Computed values

Task: estimate the MACE-MPA-0 (machine-learned potential) result for sinoite (Si2N2O).
Answer: shear modulus (Hill average) 93.40 GPa, Young's modulus (Hill average) 225.3 GPa, Poisson's ratio (Hill average) 0.206, longitudinal speed of sound in a polycrystal 9.620 km/s, transverse speed of sound in a polycrystal 5.851 km/s and elastic Debye temperature 836.1 K
In the lab, Si2N2O (Cmc21) shows a shear modulus of 92 GPa (ceramic, hot-pressed), a Young's modulus of 220 GPa (ceramic, hot-pressed) and a Poisson's ratio of 0.2 (ceramic, hot-pressed).

Q: What does PBE+D3(BJ) give for fluorite-type BaCl2?
A: The shear modulus (Hill average) is 12.35 GPa, the Young's modulus (Hill average) is 32.81 GPa, the energy relative to the P-62m structure is 0.34 meV/atom, the Poisson's ratio (Hill average) is 0.329 and the longitudinal speed of sound in a polycrystal is 3.678 km/s.